r2SCAN+rVV10 gives cleavage on the (0001) plane of MoTe2 (P63/mmc) (2H polytype, cut between atomic planes 3.52 Å apart, with Te outermost on both sides) a longitudinal modulus along the plane normal of 43 GPa.